We ran RPBE on W diffusion along the Σ19 (116)[1-10] symmetric tilt grain boundary in bcc Mo (remark: the same calculation in r2SCAN missed its lab check; may depend on the cell's width) and found that its change in diffusion activation energy from bulk to boundary (direction of lowest activation energy) is -2.72 eV and its Qgb − Qv + E_seg (minimum over directions, E_seg < 0 for segregation) is -2.72 eV.

When Ge diffusion along the (10-12)[1-210] symmetric tilt grain boundary in hcp Ru is calculated with RPBE (remark: the same calculation in r2SCAN missed its lab check; may depend on the cell's width), the change in diffusion activation energy from bulk to boundary (direction of lowest activation energy) is -1.00 eV and the Qgb − Qv + E_seg (minimum over directions, E_seg < 0 for segregation) is -1.75 eV.

When Mg diffusion along the Σ3(112)[1-10] symmetric tilt GB in fcc Al is calculated with DFT (PBEsol) (remark: the same calculation in r2SCAN missed its lab check; may depend on the cell's width), the change in diffusion activation energy from bulk to boundary (direction of lowest activation energy) is -0.36 eV and the Qgb − Qv + E_seg (minimum over directions, E_seg < 0 for segregation) is -0.56 eV.